alpha-Al2O3, Ca_Al–Cu_i pair, charge -1, spin 1/2, about C3 symmetry, nucleus: O with 4 Al at 1.85 to 1.99 Å, 3.45 Å from the atom with the most spin, mean of 3 alike / HSE06 (remark: this charge is never the stable one) / integrated p spin density inside the atomic PAW sphere 0.001 electrons